Computed values

HISS gives W(Ga) in indium gallium zinc oxide (P2/m, monoclinic) (ordered cation arrangement, net magnetization 0 μB (q = +3), 1 μB (q = +2)) (remark: this method missed its lab check) an E(+3/+2) - E_VBM of 2.58 eV and an E_CBM - E(+3/+2) of 1.46 eV.
optB88-vdW//r2SCAN+rVV10 predicts that the reaction [C3H7O]* + Hf(NMe2)4 → NMe2* + [C3H7O]Hf(NMe2)3 (Hf(NMe2)4 = tetrakis(dimethylamido)hafnium) at a full inhibitor layer of isopropanol (bound by iPrOH → C3H7O* + ½ H2; 3.8 per nm²) on clean Ru(0001) surface (lateral cell area: 1.57 nm²) (remark: not checked against measurements; the separated products may be too high) has a reaction energy between isolated reactants and isolated products of -0.27 eV.
ωB97M-V//ωB97X-D3(BJ) predicts that the gas-phase ion-pair dissociation e⁻ + SbF₂Cl → SbFCl⁺ + F⁻ + e⁻ (remark: not checked against measurements) has a thermochemical reaction threshold ΔE(0 K) of 9.89 eV.
rev-vdW-DF2 gives SiMe3Cl adsorbed on bare TiN(111), ending in Ti (coverage 1.08 per nm², reacted: split into SiC2H4 (on Ti), 3 × H (on Ti), CH2 (on Ti) and Cl (on Ti), 1 Si-C, 1 Si-Cl and 3 C-H bonds opened) (remark: the same calculation in r2SCAN+rVV10 missed its lab check; other products may be lower) a reactive chemisorption energy, gas-phase reference (negative = exothermic) of -8.53 eV.
HSE06//r2SCAN+rVV10 predicts that the reaction 1/2 Cl2(g) → Cl(surface) on Cl-terminated Si(111) (one Cl per top Si atom) with 1.7 Cl per nm² additionally adsorbed (lateral cell area of 1.15 nm²) (remark: r2SCAN+rVV10 missed its lab check on metals; a rebuilt layer, which a real surface needn't reach) has an avg. reaction energy, zero to current coverage of -0.16 eV.
DFT (r2SCAN) gives Mg(Si)-S(O) in low quartz (silicon(IV) oxide) (charge -2, atom: Mg with 3 O at 1.86 to 1.89 Å and 1 S at 2.37 Å, part of the defect) a net Bader charge on Mg in the ground state of 1.65 e.
PBEsol + Boltzmann transport with a constant relaxation time gives YBi₂Cu₂O₄Se₂ (I4/mmm, tetragonal) (r²SCAN geometry) (remark: the same calculation in r2SCAN missed its lab check on Hall coefficients for a constant mean free path; so anisotropic that a polycrystal's value can lie far from the mean) an ordinary RH (B ∥ a, B → 0, 295 K) of -6.52 ×10⁻¹⁰ m³/C, a normal Hall coefficient at 295 K in a weak magnetic field parallel to c (negative for n-type conduction) of 7.14 ×10⁻¹⁰ m³/C and a direction-averaged ordinary low-field Hall coefficient RH at 295 K (negative for electrons) of -1.96 ×10⁻¹⁰ m³/C.
DFT (r2SCAN) predicts that V_O with added N near the a-SiO₂/a-InGaZnO₄ interface (depth in a-InGaZnO₄ = 6.4 Å, relative to interface 1) (remark: one site in one model; a metastable level in HSE06; the glass itself may hold the carrier; includes a wider rearrangement of the stack; the same calculation in HSE06 missed its lab check) has a defect level (+2/+1) above EV of a-InGaZnO₄ of 1.47 eV and a defect level (+1/0) above EV of a-InGaZnO₄ of 1.03 eV.
r2SCAN ΔSCF on r2SCAN+rVV10 geometries predicts that a surface Ti atom (bonded to 8 Si, and to Cl of the adsorbate; 0.1 Å above the adsorbate-free surface's top heavy atom) beside reacted SiMe3Cl (split into C3H9Si (on Si and Ti) and Cl (on Ti)) on clean C54-TiSi₂(001) (coverage = 0.64/nm2) (remark: its lab check passed, but had no case like this; the thin slab distorts; the surface is metastable, as it has a lower form; other products may be lower) has a binding energy offset of the titanium 2p3/2 photoemission peak from the substrate's own peak of 0.94 eV, a Ti 2p3/2 CLS in the initial-state approximation, relative to the substrate peak of 1.26 eV and a final-state contribution to the Ti 2p3/2 core-level shift relative to the substrate peak of -0.32 eV.
DFT (r2SCAN) gives antipolar o-ZrO₂ (Pbca) containing 12.5% Gd and 6.25% Ce on a cation basis plus compensating V_O on 3.12% of the O sublattice (zero external stress, random alloy modelled by one Zr₂₆Gd₄Ce₂O₆₂ SQS) (remark: not checked against measurements; the antipolar phase is strongly distorted) a shortest lattice parameter of the pseudocubic cell of 5.137 angstrom, an intermediate axis length of the pseudocubic unit cell of 5.193 angstrom and a largest of the three pseudocubic cell lengths of 5.277 angstrom.
HSE06//r2SCAN+rVV10 gives the reaction HF(g) → HF(surface, split or whole) on rearranged form of amorphous Si3N4 with NH2 and NH, after adsorbing 6.9 HF per nm² (1.16 nm² cell) (remark: not checked against measurements; a rebuilt layer, which a real surface needn't reach; its edge-sharing tetrahedra may be unusually reactive; one patch of a glass that a learned potential made) an avg. reaction energy, zero to current coverage of -1.61 eV and a mean energy change of the reaction on going from 5.2 nm⁻² to this coverage of -1.12 eV.
DFT (r2SCAN) predicts that N(O) in m-hafnium(IV) oxide (on O bonded to 3 Hf at 2.08 Å on average, magnetization 0 μB per cell at charge +3 and 1 μB per cell at charge +2, not the lowest-energy form at charge +2) (remark: one charge is never the lowest (negative U); a lower electronic state was found; such values missed their lab check) has a reorganization energy in charge state +3, from the optimized geometry of charge state +2 of 1.31 eV and a reorganization energy in charge state +2, from the optimized geometry of charge state +3 of 3.74 eV.